First-principles data

| compound | symmetry | system | lab value | functional | remark | result |
|---|---|---|---|---|---|---|
| Br2O4Pb2SnTe | Amm2 | -1.2% equibiaxial strain in (100) | - | DFT (r2SCAN) | - | hole mass (harmonic mean over directions) 1.134 m_e; energy relative to the unstrained cell 1.832 meV/atom; mean in-plane stress, positive in tension -1.235 GPa |
| C4Cl6Ge2O4Ru | P21/c | at 2 GPa | - | optPBE-vdW | doubtful | hole mass (harmonic mean over directions) 3.524 m_e |
| GaAl2N3 | P3m1 | - | - | WC | doubtful | hole mass (harmonic mean over directions) 0.566 m_e |
| Ta2O5 | C2/m | +2.4% uniaxial strain along [001] | - | DFT (r2SCAN) | doubtful: it relaxed to a cell whose proportions differ from the given one's by over 8% | hole mass (harmonic mean over directions) 1.280 m_e; energy relative to the unstrained cell -0.023 meV/atom; uniaxial stress, positive in tension 0.179 GPa |
| LiNa2SbSe4 | I-4 | lattice fixed to that of Na2LiPSe4 | - | WC | - | hole mass (harmonic mean over directions) 0.782 m_e |
| NbO5V | P4/nmm | uniaxially strained by +1.5% along [100] | - | rev-vdW-DF2 | - | hole mass (harmonic mean over directions) 2.311 m_e; energy relative to the unstrained cell 1.263 meV/atom; uniaxial stress, positive in tension 1.998 GPa |
| CN4Si2 | Aea2 | uniaxially strained by +1% along [010], zero transverse strain | - | GFN1-xTB (tight binding) | doubtful | hole mass (harmonic mean over directions) 2.727 m_e |
| C2Cl16Si6 | P-1 | at 3 GPa | - | rVV10 | doubtful | hole mass (harmonic mean over directions) 2.619 m_e |
| chalcopyrite AlCuS2 | I-42d | +0.5% equibiaxial strain in (001) | unstrained AlCuS2 (I-42d): hole mass 1.1 m_e (single crystal, heavy holes, topmost valence band V1, from exciton translation mass 1.0-1.3, exciton reflectivity analysis) | DFT-PBEsol | - | hole mass (harmonic mean over directions) 0.653 m_e; energy relative to the unstrained cell 0.234 meV/atom; mean in-plane stress, positive in tension 0.481 GPa |
| PtSe10Sn2Zr2 | P3m1 | - | - | r²SCAN+rVV10 | doubtful: the gap is so narrow that the bands may be inverted | hole mass (harmonic mean over directions) 1.571 m_e |
| AlCuMg2Te4 | I-42m | - | - | DFT-PBEsol | - | hole mass (harmonic mean over directions) 0.434 m_e; shear modulus (Hill average) 16.13 GPa; Young's modulus (Hill average) 43.26 GPa; elastic constant C11 58.03 GPa; elastic constant C12 38.39 GPa |
| Ga2Te2ClBr | Cm | on the lattice of Al2Te2ClBr | - | DFT (LDA) | - | hole mass (harmonic mean over directions) 0.394 m_e |
| Ga2InSe2Te | - | 2D sheet, in-plane uniaxial ε = +1%, ⊥ shortest lattice translation | - | DFT-PBEsol | - | hole mass (harmonic mean over directions) 0.223 m_e; energy relative to the unstrained cell 0.505 meV/atom; uniaxial stress, positive in tension 0.558 N/m |
| MnHfF6 | R-3 | - | - | DFT (r2SCAN) | doubtful | hole mass (harmonic mean over directions) 1.871 m_e |
| CuLiMgSSnTe3 | P1 | - | - | AM05 | - | hole mass (harmonic mean over directions) 0.393 m_e |
| Al3AsGaP3 | R3m | lattice fixed to that of GaAl3P3Sb | - | DFT (r2SCAN) | - | hole mass (harmonic mean over directions) 0.286 m_e; shear modulus (Hill average) 48.76 GPa; Young's modulus (Hill average) 116.8 GPa; elastic constant C11 136.2 GPa; elastic constant C12 32.08 GPa |
| C18H8Se4 | P21/c | - | - | TASK | - | hole mass (harmonic mean over directions) 1.339 m_e |
| Bi2KNbO6 | C2/m | - | - | DFT-PBEsol | - | hole mass (harmonic mean over directions) 1.931 m_e |
| KLiTlP | R3m | - | - | DFT-PBEsol | - | hole mass (harmonic mean over directions) 0.550 m_e; shear modulus (Hill average) 12.81 GPa; Young's modulus (Hill average) 32.48 GPa; elastic constant C11 51.24 GPa; elastic constant C12 18.47 GPa |
| AgK5O2Se | P4/mmm | uniaxially strained by -2% along [001] | - | DFT (r2SCAN) | doubtful | hole mass (harmonic mean over directions) 2.137 m_e |
| half-Heusler RhSbTh | - | - | - | DFT-PBEsol | - | hole mass (harmonic mean over directions) 0.255 m_e; shear modulus (Hill average) 47.36 GPa; Young's modulus (Hill average) 126.2 GPa; elastic constant C11 215.6 GPa; elastic constant C12 79.81 GPa |
| HI2Sc | R3m | sheared by +4.5% between the [1-100] and [0001] axes | - | optB88-vdW | - | hole mass (harmonic mean over directions) 0.867 m_e |
| Al6SSe5 | P3m1 | -1.5% equibiaxial strain in (0001) | - | PBEsol+D3 | - | hole mass (harmonic mean over directions) 0.643 m_e |
| Ca2N2Sr | P-3m1 | - | - | DFT-PBEsol | - | hole mass (harmonic mean over directions) 1.418 m_e; shear modulus (Hill average) 30.52 GPa; Young's modulus (Hill average) 79.81 GPa; elastic constant C11 126.7 GPa; elastic constant C12 53.53 GPa |
| MoO4Zn2 | C2/c | - | - | DFT-PBEsol | - | hole mass (harmonic mean over directions) 0.306 m_e |
| O8PbSrZr3 | Cm | - | - | hybrid DFT (HSE06) | doubtful | hole mass (harmonic mean over directions) 1.426 m_e |
| Na2PbSe4Si | I-42m | - | - | DFT-PBEsol | - | hole mass (harmonic mean over directions) 0.651 m_e |
| Ba2CdO6U | Fm-3m | - | - | SCAN+rVV10 | doubtful | hole mass (harmonic mean over directions) 1.133 m_e |
| Rb4AuI2Cl | Imma | - | - | DFT (r2SCAN) | - | hole mass (harmonic mean over directions) 3.717 m_e; energy relative to the P2/m order 4.531 meV/atom |
| rutile O2Sn | P42/mnm | - | - | AM05 | - | hole mass (harmonic mean over directions) 1.404 m_e |